Relaxed structures from a DFT study of P on Si's site at the C core of the Frank partial of vacancy type in SiC (P63mc)

They can include metastable forms and reference structures, such as a clean host or a free molecule. Learned potentials proposed many of the starting structures, and made any amorphous part.

The defect in the dipole's cell (C360PSi359, charge +1), relaxed in r2SCAN:
720
Lattice="15.9459 -19.0004 0.0069 16.0182 19.0004 0.1043 0 0 12.3107" pbc="T T T"
Si 19.473 -8.436 0.049
C 21.253 -8.999 0.052
C 14.197 -6.487 0.05
C 19.482 -6.547 0.072
Si 15.984 -5.93 0.068
Si 21.237 -5.868 0.075
C 16.032 -4.056 0.104
C 21.254 -4.001 0.095
C 10.712 -3.705 0.067
Si 17.797 -3.439 0.111
Si 12.553 -3.344 0.105
C 8.993 2.857 0.12
Si 21.25 3.992 0.147
C 10.694 5.59 0.108
Si 7.113 5.745 0.067
C 16.009 5.929 0.124
C 21.275 5.853 0.107
Si 12.459 6.374 0.122
Si 17.772 6.573 0.116
C 7.126 7.65 0.064
C 12.468 8.248 0.096
C 17.767 8.464 0.091
Si 10.659 8.679 0.086
Si 15.991 9.079 0.091
C 10.663 10.559 0.065
C 17.872 -1.564 0.15
C 12.696 -1.514 0.188
Si 10.986 -0.89 0.222
Si 16.135 -0.938 0.164
Si 21.36 -0.914 0.152
C 11.076 0.92 0.231
C 16.113 0.929 0.186
Si 14.389 1.557 0.222
Si 19.541 1.552 0.223
C 14.295 3.409 0.166
C 19.492 3.422 0.157
Si 10.723 3.742 0.169
Si 16.039 4.059 0.155
C 21.275 0.916 0.305
Si 9.219 1.021 0.39
Si 6.348 0.235 1.224
C 4.492 -0.355 1.344
C 25.257 0.461 1.346
C 8.003 -3.309 1.407
C 2.628 -2.9 1.443
Si 4.455 -2.304 1.417
Si 0.786 0.325 1.424
C 16.781 -16.752 1.468
C 18.616 -14.2 1.519
C 13.231 -14.036 1.5
Si 15.029 -13.487 1.512
Si 20.403 -13.518 1.548
C 15.041 -11.569 1.542
C 9.73 -11.095 1.518
Si 13.285 -10.821 1.536
C 7.945 -8.383 1.501
Si 11.514 -8.146 1.539
C 6.167 -5.669 1.476
Si 7.971 -5.221 1.462
Si 24.229 -1.104 1.539
C 30.891 -0.306 1.536
Si 27.184 0.532 1.478
C 6.349 2.286 1.478
Si 2.66 2.879 1.468
C 20.4 -11.589 1.574
Si 18.606 -10.996 1.562
C 18.598 -9.097 1.581
C 13.266 -8.928 1.555
C 23.925 -8.752 1.601
Si 16.83 -8.457 1.577
Si 22.118 -8.308 1.596
C 16.845 -6.566 1.604
C 22.119 -6.44 1.611
C 11.521 -6.262 1.557
Si 18.612 -5.938 1.614
Si 13.341 -5.834 1.592
Si 23.866 -5.713 1.601
C 18.647 -4.064 1.643
C 13.4 -3.983 1.639
C 23.845 -3.893 1.598
Si 20.399 -3.406 1.642
Si 9.821 -3.01 1.608
Si 25.498 -2.978 1.592
C 29.109 -2.934 1.566
C 27.364 2.522 1.562
Si 29.185 3.027 1.574
Si 8.033 3.305 1.635
Si 23.877 3.802 1.577
C 8.029 5.212 1.616
C 23.932 5.649 1.588
Si 25.753 6.006 1.601
Si 9.776 6.091 1.646
Si 20.415 6.511 1.644
C 9.798 7.972 1.625
Si 7.981 8.371 1.605
C 15.123 8.422 1.635
C 20.417 8.393 1.622
Si 23.994 8.726 1.608
Si 13.329 8.941 1.632
Si 18.655 9.079 1.626
C 13.319 10.839 1.607
C 18.641 10.978 1.606
Si 11.51 11.297 1.602
Si 22.203 11.418 1.602
Si 16.858 11.634 1.604
C 11.496 13.211 1.589
C 16.841 13.556 1.582
Si 13.217 14.088 1.58
Si 18.638 14.175 1.575
Si 14.971 16.755 1.553
Si 15.186 -3.421 1.651
C 15.28 -1.555 1.699
C 20.491 -1.544 1.684
Si 13.556 -0.923 1.728
Si 18.733 -0.938 1.694
C 18.691 0.927 1.749
Si 16.957 1.562 1.732
C 11.679 3.315 1.703
C 16.895 3.438 1.696
C 22.091 3.361 1.691
Si 13.412 3.994 1.701
Si 18.644 4.057 1.692
C 13.371 5.839 1.664
C 18.64 5.932 1.659
Si 15.127 6.538 1.66
C 9.966 -1.165 1.788
C 13.568 0.922 1.757
Si 11.839 1.507 1.801
Si 22.167 1.515 1.883
C 8.778 -0.06 2.037
C 7.289 -0.552 2.604
Si 24.478 1.276 2.832
Si 7.181 -2.506 2.9
Si 3.563 0.307 2.917
C 14.039 -16.691 3.004
Si 15.871 -16.097 3.013
C 15.912 -14.172 3.046
Si 12.38 -13.296 3.043
Si 8.847 -7.847 3.04
C 8.834 -5.945 3.019
Si 5.313 -4.945 3.007
C 5.348 -2.998 2.966
C 1.717 -0.323 2.953
C 28.058 -0.269 3.039
C 3.585 2.238 2.998
Si 5.4 2.91 3.027
Si 17.71 -13.555 3.062
C 17.716 -11.637 3.093
C 12.382 -11.381 3.07
Si 15.941 -10.969 3.087
Si 21.263 -10.886 3.121
Si 10.636 -10.567 3.06
C 15.936 -9.073 3.109
C 21.253 -8.999 3.13
C 10.6 -8.674 3.071
Si 14.179 -8.366 3.101
Si 19.473 -8.436 3.127
Si 24.798 -8.043 3.141
C 14.197 -6.487 3.128
C 19.482 -6.548 3.15
C 24.8 -6.173 3.139
Si 15.984 -5.931 3.147
Si 10.662 -5.57 3.095
Si 26.521 -5.27 3.134
C 10.711 -3.701 3.144
Si 22.992 -3.318 3.136
C 26.493 -3.34 3.128
Si 28.158 -2.334 3.1
C 23.155 -1.421 3.11
Si 29.958 0.356 3.072
C 24.697 3.095 3.094
Si 26.543 3.327 3.111
C 5.382 4.87 3.079
C 26.6 5.25 3.135
Si 7.115 5.745 3.144
Si 23.074 6.332 3.139
C 7.127 7.65 3.142
C 23.076 8.207 3.146
C 10.662 10.559 3.142
C 21.304 10.85 3.143
C 15.974 10.982 3.147
Si 14.174 11.552 3.142
Si 19.538 11.589 3.141
C 14.147 13.493 3.122
C 19.529 13.51 3.119
Si 15.928 14.189 3.117
C 15.903 16.118 3.095
Si 17.726 16.752 3.083
Si 21.237 -5.867 3.153
C 16.033 -4.06 3.183
C 21.254 -4.001 3.173
Si 17.798 -3.439 3.189
Si 12.552 -3.339 3.183
C 17.875 -1.565 3.229
Si 16.138 -0.937 3.241
Si 21.36 -0.914 3.229
C 8.989 2.862 3.198
C 14.293 3.408 3.241
C 19.491 3.422 3.235
Si 10.73 3.744 3.235
Si 21.249 3.992 3.225
Si 16.034 4.058 3.232
C 10.69 5.599 3.193
C 16.01 5.929 3.202
C 21.275 5.853 3.184
Si 12.458 6.375 3.199
Si 17.772 6.573 3.194
C 12.468 8.251 3.175
C 17.768 8.464 3.169
Si 10.66 8.679 3.164
Si 21.321 8.959 3.156
Si 15.992 9.08 3.169
C 12.695 -1.512 3.265
Si 10.987 -0.872 3.311
C 16.124 0.929 3.271
Si 14.392 1.549 3.289
Si 19.539 1.551 3.3
C 11.045 0.918 3.359
C 21.274 0.916 3.382
Si 9.222 1.024 3.476
Si 6.352 0.237 4.302
C 4.493 -0.354 4.421
C 25.256 0.461 4.423
C 16.781 -16.752 4.546
Si 7.97 -5.221 4.539
C 8 -3.312 4.484
C 2.628 -2.899 4.521
Si 4.456 -2.304 4.494
Si 0.787 0.325 4.501
Si 2.661 2.879 4.546
C 18.616 -14.2 4.597
C 13.231 -14.036 4.577
Si 15.029 -13.487 4.59
Si 20.404 -13.518 4.625
C 15.041 -11.568 4.62
C 9.73 -11.095 4.595
Si 18.606 -10.997 4.639
Si 13.285 -10.821 4.613
C 13.265 -8.928 4.632
C 7.945 -8.382 4.579
Si 11.514 -8.145 4.616
C 11.52 -6.261 4.634
C 6.166 -5.67 4.553
C 29.109 -2.934 4.643
Si 24.229 -1.104 4.617
C 30.891 -0.306 4.614
Si 27.184 0.532 4.556
C 6.348 2.287 4.557
C 27.364 2.522 4.639
Si 14.971 16.755 4.631
C 20.401 -11.59 4.652
C 18.598 -9.097 4.659
C 23.925 -8.751 4.678
Si 16.83 -8.458 4.655
Si 22.118 -8.308 4.674
C 16.845 -6.568 4.682
C 22.118 -6.44 4.688
Si 18.612 -5.938 4.692
Si 13.341 -5.833 4.669
Si 23.866 -5.713 4.678
C 18.648 -4.065 4.721
C 13.4 -3.982 4.716
C 23.845 -3.892 4.676
Si 15.186 -3.42 4.728
Si 20.399 -3.406 4.72
Si 9.818 -3.011 4.687
Si 25.498 -2.978 4.67
Si 29.185 3.027 4.652
Si 8.034 3.307 4.71
Si 23.877 3.802 4.655
C 8.029 5.215 4.696
C 23.931 5.649 4.666
C 13.372 5.839 4.741
C 18.64 5.932 4.736
Si 25.753 6.006 4.678
Si 9.775 6.095 4.724
Si 15.127 6.538 4.737
Si 20.415 6.511 4.721
C 9.797 7.976 4.706
Si 7.981 8.371 4.683
C 15.123 8.422 4.712
C 20.417 8.393 4.699
Si 23.994 8.726 4.686
Si 13.33 8.942 4.709
Si 18.655 9.079 4.703
C 13.319 10.839 4.685
C 18.641 10.978 4.684
Si 11.51 11.296 4.679
Si 22.202 11.418 4.679
Si 16.858 11.635 4.681
C 11.496 13.211 4.667
C 16.841 13.557 4.66
Si 13.217 14.087 4.658
Si 18.638 14.175 4.653
C 15.28 -1.555 4.776
C 20.492 -1.545 4.762
Si 13.556 -0.919 4.802
Si 18.735 -0.938 4.772
C 13.567 0.924 4.835
C 18.695 0.927 4.83
Si 16.961 1.562 4.81
C 11.68 3.318 4.782
C 16.895 3.438 4.774
C 22.091 3.36 4.768
Si 13.411 3.991 4.775
Si 18.643 4.057 4.769
C 9.955 -1.176 4.877
Si 11.831 1.506 4.881
Si 22.166 1.515 4.961
C 8.77 -0.067 5.122
C 7.286 -0.553 5.687
Si 24.478 1.276 5.91
C 5.347 -2.999 6.044
Si 7.18 -2.506 5.977
C 1.718 -0.323 6.031
Si 3.564 0.307 5.994
C 14.039 -16.691 6.081
Si 15.871 -16.097 6.09
C 15.912 -14.172 6.124
Si 17.71 -13.555 6.139
Si 12.38 -13.296 6.121
C 12.382 -11.381 6.148
Si 10.636 -10.567 6.137
C 10.6 -8.674 6.148
Si 8.847 -7.846 6.117
C 8.834 -5.944 6.096
Si 5.313 -4.945 6.084
C 28.058 -0.27 6.117
Si 29.958 0.356 6.149
C 3.585 2.238 6.077
Si 5.4 2.91 6.104
C 17.716 -11.637 6.171
Si 15.941 -10.969 6.164
Si 21.263 -10.886 6.199
C 15.936 -9.073 6.186
C 21.253 -8.999 6.207
Si 14.179 -8.366 6.179
Si 19.473 -8.436 6.204
Si 24.798 -8.043 6.218
C 14.197 -6.487 6.206
C 19.482 -6.548 6.228
C 24.8 -6.173 6.216
Si 15.984 -5.931 6.224
Si 21.237 -5.868 6.231
Si 10.662 -5.57 6.173
Si 26.521 -5.27 6.212
C 10.711 -3.703 6.223
Si 22.992 -3.318 6.214
C 26.493 -3.34 6.206
Si 28.158 -2.334 6.177
C 23.155 -1.421 6.188
C 24.696 3.094 6.172
Si 26.543 3.326 6.189
C 5.382 4.87 6.157
C 26.6 5.249 6.213
Si 7.115 5.745 6.222
Si 23.074 6.332 6.217
C 7.127 7.65 6.221
C 23.076 8.207 6.223
C 17.768 8.464 6.247
Si 10.659 8.678 6.243
Si 21.321 8.959 6.234
Si 15.992 9.08 6.246
C 10.662 10.558 6.221
C 21.304 10.85 6.221
C 15.974 10.982 6.225
Si 14.174 11.552 6.22
Si 19.538 11.589 6.219
C 14.147 13.493 6.2
C 19.529 13.509 6.197
Si 15.928 14.189 6.195
C 15.903 16.118 6.173
Si 17.727 16.752 6.161
C 16.033 -4.059 6.261
C 21.254 -4.001 6.251
Si 17.798 -3.439 6.266
Si 12.552 -3.339 6.259
C 17.875 -1.565 6.307
C 12.695 -1.512 6.342
Si 16.137 -0.937 6.316
Si 21.36 -0.914 6.307
C 8.989 2.862 6.275
C 14.293 3.408 6.319
C 19.491 3.422 6.313
Si 10.73 3.744 6.306
Si 21.249 3.991 6.303
Si 16.034 4.058 6.309
C 10.689 5.599 6.273
C 16.01 5.929 6.28
C 21.275 5.853 6.262
Si 12.458 6.375 6.274
Si 17.772 6.573 6.271
C 12.468 8.251 6.253
Si 10.987 -0.873 6.387
C 16.124 0.929 6.35
Si 14.392 1.55 6.359
Si 19.539 1.551 6.38
C 11.045 0.916 6.456
C 21.274 0.916 6.461
Si 9.224 1.025 6.553
Si 6.352 0.236 7.38
C 4.494 -0.355 7.5
C 25.257 0.461 7.501
C 16.781 -16.752 7.623
C 6.167 -5.669 7.631
Si 7.971 -5.22 7.617
C 8.003 -3.308 7.562
C 2.628 -2.9 7.598
Si 4.456 -2.304 7.572
Si 0.786 0.325 7.579
Si 27.184 0.532 7.633
C 6.348 2.286 7.635
Si 2.661 2.879 7.623
C 18.616 -14.2 7.675
C 13.231 -14.036 7.655
Si 15.029 -13.487 7.667
Si 20.403 -13.518 7.702
C 15.041 -11.569 7.697
C 20.4 -11.589 7.729
C 9.73 -11.095 7.673
Si 18.606 -10.996 7.717
Si 13.285 -10.821 7.691
C 18.598 -9.097 7.737
C 13.265 -8.928 7.71
Si 16.83 -8.457 7.733
C 7.945 -8.382 7.656
Si 11.514 -8.146 7.693
C 11.521 -6.262 7.712
Si 13.341 -5.833 7.747
Si 25.498 -2.978 7.747
C 29.109 -2.934 7.721
Si 24.229 -1.104 7.695
C 30.891 -0.306 7.691
C 27.364 2.522 7.717
Si 29.185 3.027 7.729
Si 23.877 3.802 7.732
C 23.932 5.649 7.744
C 11.496 13.211 7.744
C 16.841 13.556 7.738
Si 13.217 14.088 7.736
Si 18.638 14.175 7.731
Si 14.971 16.755 7.709
C 23.925 -8.752 7.756
Si 22.119 -8.308 7.751
C 16.845 -6.567 7.76
C 22.119 -6.44 7.766
Si 18.612 -5.938 7.77
Si 23.866 -5.713 7.756
C 18.647 -4.064 7.799
C 13.4 -3.982 7.794
C 23.845 -3.893 7.753
Si 15.186 -3.42 7.805
Si 20.399 -3.406 7.798
Si 9.82 -3.01 7.765
C 20.491 -1.544 7.84
Si 8.032 3.305 7.785
C 22.091 3.361 7.846
Si 13.412 3.994 7.849
Si 18.643 4.057 7.847
C 8.029 5.212 7.776
C 13.371 5.839 7.819
C 18.64 5.932 7.814
Si 25.753 6.006 7.756
Si 9.776 6.09 7.803
Si 15.127 6.538 7.813
Si 20.415 6.511 7.799
C 9.798 7.972 7.787
Si 7.981 8.37 7.762
C 15.123 8.422 7.79
C 20.417 8.393 7.777
Si 23.994 8.726 7.763
Si 13.329 8.941 7.787
Si 18.655 9.079 7.781
C 13.319 10.839 7.763
C 18.641 10.978 7.762
Si 11.51 11.297 7.757
Si 22.203 11.419 7.757
Si 16.858 11.634 7.759
C 15.279 -1.554 7.854
Si 13.555 -0.922 7.876
Si 18.733 -0.938 7.85
C 13.568 0.922 7.913
C 18.691 0.927 7.91
Si 16.957 1.563 7.889
C 11.68 3.316 7.862
C 16.895 3.438 7.852
C 9.963 -1.171 7.963
Si 11.839 1.508 7.96
Si 22.167 1.515 8.038
C 8.784 -0.061 8.204
C 7.29 -0.548 8.768
Si 24.478 1.276 8.987
C 5.348 -2.998 9.122
Si 7.181 -2.506 9.056
C 1.718 -0.323 9.108
Si 3.563 0.307 9.071
C 14.039 -16.691 9.159
Si 15.871 -16.097 9.168
C 15.912 -14.172 9.202
Si 17.71 -13.555 9.217
Si 12.381 -13.296 9.199
C 17.716 -11.637 9.248
C 12.382 -11.381 9.225
Si 15.941 -10.969 9.242
Si 10.636 -10.567 9.215
C 10.6 -8.674 9.226
Si 8.847 -7.847 9.195
C 8.834 -5.945 9.174
Si 10.662 -5.573 9.25
Si 5.313 -4.945 9.162
C 28.058 -0.27 9.195
Si 29.958 0.356 9.227
C 3.585 2.238 9.154
Si 5.399 2.91 9.181
C 24.697 3.095 9.25
C 5.381 4.87 9.235
Si 17.726 16.752 9.239
Si 21.262 -10.886 9.277
C 15.935 -9.073 9.264
C 21.253 -8.999 9.285
Si 14.179 -8.366 9.256
Si 19.473 -8.436 9.282
Si 24.798 -8.043 9.296
C 14.197 -6.487 9.283
C 19.482 -6.547 9.305
C 24.8 -6.173 9.294
Si 15.984 -5.93 9.302
Si 21.237 -5.867 9.308
Si 26.521 -5.27 9.29
C 16.032 -4.057 9.34
C 21.254 -4.001 9.328
C 10.711 -3.704 9.3
Si 17.797 -3.439 9.344
Si 12.552 -3.342 9.336
Si 22.993 -3.318 9.292
C 26.493 -3.34 9.283
Si 28.158 -2.334 9.255
C 23.156 -1.421 9.266
Si 26.543 3.327 9.266
C 26.6 5.25 9.29
Si 7.113 5.745 9.299
C 21.275 5.853 9.34
Si 23.074 6.332 9.294
Si 17.772 6.573 9.349
C 7.126 7.65 9.298
C 12.468 8.248 9.331
C 23.076 8.207 9.301
C 17.767 8.464 9.324
Si 10.659 8.679 9.321
Si 21.321 8.959 9.311
Si 15.991 9.079 9.324
C 10.663 10.559 9.299
C 21.304 10.85 9.298
C 15.974 10.981 9.303
Si 14.174 11.552 9.298
Si 19.538 11.589 9.296
C 14.147 13.493 9.278
C 19.529 13.51 9.274
Si 15.928 14.189 9.273
C 15.903 16.118 9.25
C 17.872 -1.564 9.385
C 12.693 -1.511 9.42
Si 16.135 -0.937 9.394
Si 21.36 -0.914 9.385
C 16.114 0.929 9.435
Si 14.389 1.558 9.427
C 8.99 2.855 9.355
C 14.294 3.409 9.395
C 19.492 3.422 9.39
Si 10.722 3.737 9.375
Si 21.25 3.992 9.38
Si 16.039 4.059 9.386
C 10.693 5.588 9.358
C 16.009 5.929 9.357
Si 12.458 6.373 9.352
Si 10.981 -0.891 9.475
C 21.275 0.916 9.538
Si 19.541 1.552 9.457
C 11.062 0.919 9.581
Si 9.207 1.02 9.648
Si 6.347 0.235 10.457
C 7.998 -3.315 10.64
Si 4.455 -2.305 10.65
C 4.492 -0.355 10.577
C 25.257 0.461 10.579
C 16.781 -16.752 10.701
C 13.231 -14.036 10.732
Si 15.029 -13.487 10.745
C 7.945 -8.383 10.734
C 6.165 -5.671 10.709
Si 7.969 -5.225 10.695
C 2.628 -2.9 10.676
Si 0.786 0.325 10.657
Si 27.184 0.532 10.711
C 6.349 2.287 10.712
Si 2.66 2.879 10.701
C 18.616 -14.2 10.752
Si 20.402 -13.518 10.78
C 15.041 -11.569 10.775
C 20.4 -11.589 10.807
C 9.73 -11.095 10.751
Si 18.606 -10.996 10.794
Si 13.285 -10.821 10.769
C 18.598 -9.097 10.814
C 13.266 -8.928 10.788
C 23.925 -8.752 10.834
Si 16.83 -8.457 10.81
Si 22.118 -8.308 10.829
Si 11.514 -8.146 10.771
C 16.845 -6.567 10.837
C 22.119 -6.44 10.844
C 11.521 -6.262 10.789
Si 18.612 -5.938 10.847
Si 13.341 -5.834 10.825
Si 23.866 -5.713 10.834
C 23.845 -3.893 10.831
Si 9.815 -3.021 10.842
Si 25.498 -2.978 10.825
C 29.109 -2.934 10.799
Si 24.229 -1.104 10.772
C 30.891 -0.306 10.769
C 27.364 2.522 10.795
Si 29.185 3.027 10.807
Si 23.877 3.802 10.81
C 23.932 5.649 10.821
Si 25.753 6.006 10.834
Si 7.98 8.372 10.839
Si 23.994 8.726 10.841
C 13.319 10.839 10.841
C 18.641 10.978 10.839
Si 11.51 11.297 10.835
Si 22.202 11.417 10.835
Si 16.858 11.634 10.837
C 11.496 13.211 10.822
C 16.841 13.556 10.815
Si 13.217 14.088 10.813
Si 18.638 14.175 10.808
Si 14.971 16.755 10.786
C 18.648 -4.064 10.876
C 13.4 -3.982 10.871
Si 15.183 -3.418 10.883
Si 20.399 -3.406 10.876
C 15.272 -1.543 10.932
C 20.491 -1.544 10.917
Si 18.734 -0.937 10.928
Si 8.031 3.308 10.866
C 11.685 3.255 10.944
C 16.895 3.439 10.93
C 22.092 3.361 10.924
Si 13.43 3.987 10.932
Si 18.645 4.058 10.925
C 8.027 5.213 10.852
C 13.364 5.829 10.897
C 18.64 5.933 10.892
Si 9.772 6.094 10.88
Si 15.127 6.535 10.892
Si 20.416 6.511 10.877
C 9.797 7.974 10.861
C 15.121 8.419 10.868
C 20.417 8.393 10.855
Si 13.329 8.941 10.864
Si 18.655 9.079 10.858
C 9.949 -1.186 11.033
Si 13.543 -0.933 10.958
C 13.51 0.943 10.993
C 18.694 0.928 10.985
P 11.827 1.498 11.033
Si 16.961 1.564 10.966
Si 22.168 1.515 11.116
C 8.766 -0.075 11.281
C 7.283 -0.556 11.841
Si 7.179 -2.51 12.134
Si 3.562 0.307 12.15
Si 24.479 1.276 12.065
C 14.039 -16.691 12.236
Si 15.871 -16.097 12.246
Si 5.312 -4.946 12.24
C 5.346 -3 12.2
C 1.717 -0.323 12.186
C 3.585 2.238 12.232
C 15.912 -14.172 12.279
Si 17.71 -13.555 12.295
Si 12.381 -13.296 12.276
C 17.716 -11.637 12.326
C 12.383 -11.381 12.303
Si 15.941 -10.969 12.32
Si 10.636 -10.567 12.293
C 15.935 -9.073 12.342
C 10.6 -8.674 12.304
Si 14.179 -8.366 12.334
Si 8.847 -7.847 12.273
C 8.834 -5.945 12.252
Si 10.662 -5.573 12.329
Si 28.158 -2.334 12.333
C 23.156 -1.421 12.343
C 28.058 -0.27 12.272
Si 29.958 0.356 12.305
Si 5.399 2.911 12.26
C 24.697 3.095 12.328
Si 26.543 3.327 12.344
C 5.381 4.871 12.312
C 15.903 16.118 12.328
Si 17.726 16.751 12.316
Si 21.262 -10.886 12.354
Si 24.798 -8.043 12.374
C 24.8 -6.173 12.372
Si 26.521 -5.27 12.367
Si 22.993 -3.318 12.369
C 26.493 -3.34 12.361
C 26.6 5.25 12.368
Si 23.074 6.332 12.372
C 23.076 8.207 12.379
Si 21.321 8.959 12.389
C 21.304 10.85 12.377
C 15.974 10.981 12.379
Si 14.174 11.552 12.375
Si 19.538 11.588 12.374
C 14.147 13.493 12.355
C 19.529 13.509 12.352
Si 15.928 14.189 12.35
